DFT results

According to r2SCAN+rVV10, yttrium-doped wurtzite Al0.75Sc0.25N (8.33% of cation sites) ((0001)-oriented film at +1% biaxial strain, single Al32Sc12Y4N48 special quasirandom structure) (remark: not checked against measurements) has a unit-cell dimension a of 3.317 Å and a c-axis length of 4.973 Å.